Simulation summary

GGA-PBEsol run on Mg2LaInSi in I4mm, lead-for-magnesium substitution (Pb_Mg), site fraction 1/10 finished: N(E) within ~0.4 eV of EF = 0.488 states/eV per atom
GGA-PBEsol run on LuRhSn in P31m, neutral Rh-on-Sn antisite, 27-atom cell finished: N(E) within ~0.4 eV of EF = 0.572 states/eV per atom
GGA-PBEsol run on ordered MgIn4.5Ga0.5 in P4/mmm, neutral indium interstitial (In_i), 24-atom supercell (remark: doubtful) finished: N(E) within ~0.4 eV of EF = 0.386 states/eV per atom
BEEF-vdW run on ordered Sn0.125Ge0.75Si0.125 in R3m, neutral germanium vacancy (V_Ge) (site 6 of 6), 32-atom supercell finished: N(E) within ~0.4 eV of EF = 0.150 states/eV per atom
HSE run on Ca2Pd4PAs3 in P-4m2 finished: N(E) within ~0.4 eV of EF = 0.374 states/eV per atom
DFT-LDA run on Y2Sc12Se15S in P-4m2 finished: N(E) within ~0.4 eV of EF = 0.455 states/eV per atom
TASK run on Sc4AuGa3 in P4/mmm, platinum-for-gold substitution (Pt_Au), site fraction 1/4 finished: N(E) within ~0.4 eV of EF = 0.461 states/eV per atom
vdW-DF-cx run on NbW6CN6 in P3m1, arsenic-for-nitrogen substitution (As_N) (site 4 of 6), with 16.7% arsenic finished: N(E) within ~0.4 eV of EF = 0.412 states/eV per atom
HSE run on ordered W0.75Mo0.25 in P4/mmm, neutral tungsten-on-molybdenum antisite (W_Mo), 32-atom supercell finished: N(E) within ~0.4 eV of EF = 0.345 states/eV per atom
OFR2 run on Y2IrPdC in P4/mmm, neutral iridium vacancy (V_Ir), 40-atom supercell finished: N(E) within ~0.4 eV of EF = 0.421 states/eV per atom
N12 run on LaYAgAl in F-43m, neutral La vacancy, 32-atom cell finished: N(E) within ~0.4 eV of EF = 0.883 states/eV per atom
optB88-vdW run on Hf2Ta2S5Se3 in P3m1, neutral sulfur-on-selenium antisite (S_Se) (site 2 of 3), 36-atom supercell finished: N(E) within ~0.4 eV of EF = 0.356 states/eV per atom
BLYP run on manganese monoboride in Cmcm, lutetium-for-manganese substitution (Lu_Mn), with 25% lutetium finished: N(E) within ~0.4 eV of EF = 0.653 states/eV per atom, spin polarization P close to the Fermi level = 13.07 %, M_tot per cell = 5.106 μ_B, highest spin moment of any atom = 2.116 μ_B
HSE run on Zr2TiAu in P4/mmm, neutral titanium vacancy (V_Ti), 32-atom supercell finished: N(E) within ~0.4 eV of EF = 0.690 states/eV per atom
r2SCAN-L run on A15 V3Pd in Pm-3n, Mo substituting for V, 16.7% Mo finished: N(E) within ~0.4 eV of EF = 1.307 states/eV per atom
r2SCAN+D3(BJ)+SOC run on Sr2PtPd3Si4 in C222, neutral nitrogen interstitial (N_i), 30-atom supercell finished: N(E) within ~0.4 eV of EF = 0.392 states/eV per atom
DFT-LDA run on NbV2Ga2 in P4/mbm finished: N(E) within ~0.4 eV of EF = 0.623 states/eV per atom
rVV10 run on 1T-vanadium disulfide finished: N(E) within ~0.4 eV of EF = 0.631 states/eV per atom, spin polarization P close to the Fermi level = 9.89 %, highest spin moment of any atom = 0.561 μ_B
r²SCAN run on MoCoNiSi3 in Pm finished: N(E) within ~0.4 eV of EF = 0.494 states/eV per atom, energy of mixing ΔE_mix (reference states: MoNi2Si3 and MoCo2Si3, both in space group R3m) = 27.72 meV per atom
GGA-PBEsol run on Sr2Zn3InAl4 in P-4m2, neutral zinc vacancy (V_Zn) (4-fold site), 30-atom supercell finished: N(E) within ~0.4 eV of EF = 0.358 states/eV per atom
rMS-RPBEl run on L12 titanium trialuminide, tungsten-for-titanium substitution (W_Ti), with 12.5% tungsten finished: N(E) within ~0.4 eV of EF = 0.566 states/eV per atom
GGA-PBEsol run on Sr2IrRh4Sb3 in P-4m2, neutral rhodium vacancy (V_Rh) (site 1 of 3), 30-atom supercell finished: N(E) within ~0.4 eV of EF = 0.715 states/eV per atom
HSE run on YNi3Si3 in I4/mmm finished: N(E) within ~0.4 eV of EF = 0.278 states/eV per atom
GGA-PBEsol run on iridium oxide in P42/mnm, strontium-for-iridium substitution (Sr_Ir), site fraction 1/8 finished: N(E) within ~0.4 eV of EF = 0.550 states/eV per atom
optB88-vdW run on Pd6Au2Ag in C2/m finished: N(E) within ~0.4 eV of EF = 1.251 states/eV per atom
GGA-PBEsol run on LaRh2Si2 in Fmmm finished: N(E) within ~0.4 eV of EF = 0.525 states/eV per atom
HSE run on Ba2Pt6BGe in R-3m finished: N(E) within ~0.4 eV of EF = 0.223 states/eV per atom
r²SCAN run on InGaNAs in Cm finished: N(E) within ~0.4 eV of EF = 0.108 states/eV per atom
HSE run on Rh2PdSb in I4/mmm, neutral Sb vacancy, 32-atom cell finished: N(E) within ~0.4 eV of EF = 0.753 states/eV per atom
GGA-PBEsol run on PdTe2 in P-3m1, Cd substituting for Pd, 5.56% Cd finished: N(E) within ~0.4 eV of EF = 0.483 states/eV per atom
HSE run on Nb2WSi6 in C222 finished: N(E) within ~0.4 eV of EF = 0.221 states/eV per atom
r²SCAN run on Ba4Cu3O6Se in Im-3m, neutral oxygen vacancy (V_O), 28-atom supercell finished: N(E) within ~0.4 eV of EF = 0.206 states/eV per atom